First-principles data

Q: What does r²SCAN+U+rVV10 give for Cl7 Fe2 K2 (space group C2/m, #12)?
A: The ΔEf is -1.5 eV/atom.

Task: estimate the r²SCAN result for Bi1 C1 Ti2 (space group P6₃/mmc, #194).
Answer: ΔEf -0.6 eV/atom